Q: What does r²SCAN+rVV10 give for NpBe2TlCl8 [R-3, #148]?
A: The Np local moment is 3.70 μB.